Simulation summary

compound, space group, system, functional, "shortest Pb–Te bond length, q = +2 [Å]", "distance of the Pb atom from the lattice site, charge +2 [Å]"
CdMg3Te4, "P-43m, #215", "Pb replacing Mg, atomically ordered alloy", HSE06, 2.86, 0.01